NbSi₆Ta₂ [C222, No. 21]
functional: PBEsol
lowest zone-center optical phonon frequency (negative if imaginary): 113.0 cm^-1